optPBE-vdW run on ordered In0.2Ga0.2Al0.6N in Cm, C(N) defect (next to 2 Al, 1 Ga and 1 In), 1-in-15 replacement finished: M_tot per cell = 0.999 μB, maximum spin magnetic moment on a single atom = 0.248 μB
EV93 run on CsMgKTe2 in C2/m (remark: doubtful) finished: directionally averaged hole effective mass (harmonic mean) = 1.496 m_e
rVV10 run on HfTiSSe3 in C2/m, sheet, 2 layers finished: calculated band gap E_g = 0.00 eV
r2SCAN+D3(BJ)-ATM run on C2Hf4N5Zr3 in I4mm, O(C) defect (next to 6 Hf), with 25% oxygen finished: N(E) within ~0.4 eV of E_F = 0.288 states/eV per atom